Computed values

Within HSE06-D3(BJ)//r2SCAN+rVV10, gaseous GaF2(CH3) (remark: only r2SCAN+rVV10 has a lab check's verdict) is found to have a dimer formation energy from two monomers per dimer, negative if bound of -1.68 eV.

Within RPBE//r2SCAN+rVV10, gaseous AlCl3 (remark: only r2SCAN+rVV10 has a lab check's verdict) is found to have a dimer formation energy from two monomers per dimer, negative if bound of -0.91 eV.